First-principles data

Calculations on ordered Ta$_{0.5}$Nb$_{0.5}$Bi [Pc] with DFT-PBE yield an energy of mixing from NbBi and TaBi in the I41md structure of -2.607 meV/atom.